According to r²SCAN+rVV10, a wurtzite-type Al0.67Sc0.33N(0001) capacitor with Ti-terminated TiN(111) electrodes at zero bias (8 cation planes thick, ordered alloy with zigzag chains of the rarer cation, rock-salt TiN strained to fit the film, single domain, with In in place of all the outermost cations at its top interface, polarized away from the top interface) (remark: not checked against measurements) has an average out-of-plane polar cation–anion displacement in the bulk of 0.50 angstrom.
According to r²SCAN+rVV10, a shorted HfO2-based FeCAP (Pca21 phase, (111) orientation) with Cr(111) electrodes (6 cation layers thick, bcc Cr strained to match the film, single domain with abrupt interfaces, polarization relative to cubic fluorite) (remark: not checked against measurements) has an average out-of-plane polar cation–anion displacement in the bulk of 0.17 angstrom.